Task: estimate the harmonic transition-state theory on r2SCAN+rVV10//rev-vdW-DF2 result for the elementary step CoH(PF3)4(ads) + H(ads) → Co(PF3)4(ads) + H2(ads) on the Si-terminated (111) surface of CoSi2 (remark: the same calculation in rev-vdW-DF2 missed its lab check on barriers; probably too high; only an estimate, as no saddle converged).
Answer: lg(kf/s⁻¹) at 200 °C, site-normalised, unit coverages -4.0, lg(kf/s⁻¹) at 300 °C, site-normalised, unit coverages -0.6 and lg(kf/s⁻¹) at 400 °C, site-normalised, unit coverages 1.9

Q: What does LAK on r2SCAN geometries give for an O vacancy holding one H (charge 0; as H on metal; the missing O was bonded to 2 Ga and 2 Zn; nearest metals Zn at 1.7 Å, Ga at 2.1 Å, Zn at 2.4 Å, Ga at 2.5 Å and Ga at 3.5 Å) in amorphous Ga-Zn-O with Ga:Zn = 2:1 (remark: not checked against measurements; a learned potential made the glass; this form is never the stable one in HSE06)?
A: The square root of the second central moment of the full EPR spectrum due to In, Ga and H hyperfine interactions is 73.3 mT, the rms EPR linewidth ΔB_rms (whole pattern, In, Ga and H hyperfine structure, top-contributing nucleus left out) is 33.6 mT and the PR_spin (fraction of cell, ≈170 atoms) is 0.046.

Task: estimate the r2SCAN-D4/SMD//B3LYP-D4 result for the reaction GeH2F-GeH3 + H2O (Ge-Ge cleavage, aqueous, Ge cluster model) (3 further explicit waters, in pure water, an alternative to the lowest path found, associative path) (remark: this method missed its lab check; rough, as a constrained structure stands in for a saddle; ωB97M-V's barriers for Ge and SiGe are far above those from measured etch rates).
Answer: activation free energy at 25 °C (largest rise from the reactants or any earlier minimum) 142.0 kJ/mol

Task: estimate the r2SCAN result for boron substituting for hafnium (BHf) in monoclinic HfO2 (net spin 1 μB at charge 0 and 0 μB at charge -1) (remark: it has rearranged away from the named sites; the host also self-traps holes; from an extrapolated curve; such barriers missed their lab check, and real ones can be far lower).
Answer: classical thermal barrier for hole capture from the 1D configuration-coordinate model, starting charge state -1 0.11 eV and ΔEb for h⁺ capture (Marcus), initial charge state -1 0.16 eV

Q: What does binary-encounter-Bethe (BEB) theory on Hartree-Fock orbitals with an ωB97M-V threshold give for gaseous Ni(PF3)3 (name: tris(trifluorophosphine)nickel) (remark: not checked against measurements; its ionization threshold is unsure; Hartree-Fock's electronic state may differ from DFT's)?
A: The electron-impact TICS at 70 eV is 16.1 Å², the electron-impact TICS at 100 eV is 17.6 Å², the electron-impact TICS at 200 eV is 16.7 Å², the electron-impact TICS at 500 eV is 11.5 Å² and the electron-impact TICS at 1000 eV is 7.42 Å².

Q: What does ωB97M-V//r2SCAN+rVV10 give for the reaction O-H* + O-HfCl3* → (O)2HfCl2* + HCl (later ligand exchange; following O-H* + HfCl4 → O-HfCl3* + HCl; the grafted Hf is bonded to one O and one OH of the surface) on amorphous InGaZnO4 with 6.9 OH/nm² (1.16 nm² cell) (remark: not checked against measurements; one patch of a glass that a learned potential made)?
A: The ΔE to the non-interacting products (reaction energy) is 1.50 eV and the reaction energy to separated products at the most favourable site found is 1.46 eV.

Task: estimate the r2SCAN result for a copper monovacancy (VCu) in tetragonal CuAl2 in I4/mcm, tetragonal (remark: not checked against measurements).
Answer: saddle-point volume minus initial-state volume for a basal-plane jump 5.7 Å³, Vineyard attempt frequency in the basal plane 3.7 THz and modulus of the saddle-point imaginary phonon frequency for migration perpendicular to the c axis 2.1 THz

Q: What does HSE06 give for boron substituting for oxygen (BO) in triclinic ordered Hf0.5Zr0.5O2 in P-1, triclinic (an ordered alloy, on the 2i site with 1 Hf + 2 Zr + 1 O neighbours at a mean 2.20 Å)?
A: The closest boron–oxygen distance, charge state -1 is 1.54 angstrom, the B displacement from the ideal lattice site, charge state -1 is 1.18 angstrom, the closest boron–zirconium distance, charge state -3 is 2.15 angstrom and the B displacement from the ideal lattice site, charge state -3 is 0.90 angstrom.

Task: estimate the ωB97M-V//ωB97X-D3(BJ) result for the gas-phase dissociative electron attachment e⁻ + BH2(SMe) → BH2 + SMe⁻ (remark: not checked against measurements).
Answer: minimum energy thermochemically required for the reaction at 0 K 3.01 eV

Task: estimate the ωB97X-D3(BJ) result for the metathesis reaction InF3 + SiH2Cl2 → InClF2 + SiH2ClF in the gas phase.
Answer: ΔS_rxn at 298 K and 1 bar 12.0 J/(mol K) and ΔZPVE from reactants to products 1.5 kJ/mol

Q: What does r2SCAN+rVV10 give for anatase-phase TiO2 with 2 Y substituted for Ti and 1 O atom removed in a cell of 8 formula units (lowest arrangement found, stress-free, space group P1, the ideal anatase cell's axes a ≤ b) (remark: not checked against measurements; the anatase cell is probably only metastable; the anatase cell is partly reconstructed)?
A: The cell parameter a is 3.598 angstrom, the lattice constant b is 3.773 angstrom, the unit cell parameter c is 10.630 angstrom, the formula unit volume Vfu is 35.92 Å³ and the maximum deviation from 90° of the angles between lattice vectors is 4.2 °.

Q: What does r2SCAN give for an In atom (with a share of the trapped electrons; neighbours O at 2.14, 2.27, 2.34 and 2.42 Å; nearest metal Zn at 2.84 Å; 1.57 Å from the defect) at an O vacancy holding one H (charge -1; as H on metal; the missing O was bonded to 2 In and 2 Zn; nearest metals In at 1.6 Å, In at 1.9 Å, In at 2.5 Å, Zn at 2.5 Å and Zn at 2.8 Å) in amorphous In-Ga-Zn oxide (In:Ga:Zn = 5:1:6) (remark: a learned potential made the glass; it may ionize in a larger cell; metals trap two of the electrons, and in HSE06 such forms are almost never as stable as charge +1; includes a lasting rearrangement of the glass)?
A: The excess s-electron population in the atomic sphere over that of the same atom in the absence of the defect is 0.16.